First-principles data

Calculations on the point defect Se_C in 4H-SiC (4H polytype, hexagonal (h) C site, charge +2, no free-carrier scattering, 1e20 defects/cm³) with HSE06 (partly with r²SCAN force constants) + T-matrix and Boltzmann transport (remark: the same calculation in r2SCAN missed its lab check on dopants that give free carriers; the defect's scattering is probably a little low) yield an average phonon-defect relaxation rate 1/τ at 2 THz, force-constant change only of 0.056 ns⁻¹, an average phonon-defect relaxation rate 1/τ at 3 THz, force-constant change only of 0.30 ns⁻¹, an average phonon-defect relaxation rate 1/τ at 4 THz, force-constant change only of 1.0 ns⁻¹, an average phonon-defect relaxation rate 1/τ at 6 THz, force-constant change only of 8.4 ns⁻¹, an average phonon-defect relaxation rate 1/τ at 8 THz, force-constant change only of 100 ns⁻¹ and an average phonon-defect relaxation rate 1/τ at 12 THz, force-constant change only of 65 ns⁻¹.